Simulation summary

formula  space group  functional  remark  highest optical phonon frequency at Γ [1/cm]
monoclinic F6 Mo1 Sn1  #12  r2SCAN+U  has imaginary modes; without LO-TO splitting  605